Computed values

Li3Y2InF12 [#15] by r2SCAN → bulk modulus K 91 GPa
CrPoBr [#11] by r²SCAN+rVV10 → bulk modulus K 28 GPa
WReC2 [#166] by r2SCAN → bulk modulus K 333 GPa
Zn2SeS [Pna21] by r²SCAN+rVV10 → bulk modulus K 74 GPa
K2AgHgAsSe [#164] by r²SCAN+rVV10 → bulk modulus K 33 GPa
Sb4Si2Te3 [#164] by r²SCAN+D4 → bulk modulus K 28 GPa
ZrTiCr2Ge2 [#26] by r2SCAN → bulk modulus K 118 GPa
Ba2ZrO3 [#71] by r2SCAN → bulk modulus K 83 GPa